{"formula": "H-containing N_Si complex near the SiO2/Si(001) interface (model no. 2)", "case": "3.1 Å deep in Si, measured from interface 1", "xc": "r2SCAN", "remark": "one site in one model; not checked against measurements", "E_bind (EF at Si VBM, relative to interstitial H at 7.0 Å depth in Si, positive = bound) [eV]": 1.84, "binding energy EB (reference: H interstitial 7.0 Å into the Si, EF = (EC + EV)/2 in Si, positive means bound) [eV]": 2.22, "binding energy relative to interstitial H at a depth of 7.0 Å in the Si (positive if bound) with the Fermi level at the Si conduction band minimum [eV]": 2.07}